DFT results

| Compound | System | Method | Remark | Distance from Al to its nearest bonded Ru neighbour [Å] | Longest Al-Ru bond distance [Å] | Bond distance R(Al–Al) [Å] | Al–F bond length to the adsorbate [Å] |
|---|---|---|---|---|---|---|---|
| bare (110) face of RuAl | surface Al atom (bonded to 6 Ru and Al, and to F of the adsorbate; 0.1 Å above the adsorbate-free surface's top heavy atom) beside reacted WF6 (split into F4W (on Al and Ru) and 2 × F (on Al and Ru)), coverage 1.00 per nm² | r2SCAN+rVV10 | other products may be lower | 2.54 | 2.68 | 2.93 | 1.96 |